The etch step (*NH)SiF2(CH3) + HCl(g) → *NH2 + SiClF2(CH3)(g) (HCl breaking the last Si-N back bond) on α-cristobalite SiO2 cut along the (101) plane and hydroxylated to 4.9 Q³ Si–OH groups per nm² (in-plane cell area of 1.63 nm²) was studied in HSE06-D3(BJ)//r2SCAN+rVV10 with a CCSD(T) cluster correction (remark: not checked against measurements), where its E_ads = E(surface + reactant) − E(surface) − E(reactant) equals -0.27 eV, its reaction energy from separated reactants to separated products equals 0.11 eV, its energy change on forming the adsorbed products from the separated reactants equals -0.38 eV and its energy required to desorb the volatile reaction product equals 0.49 eV.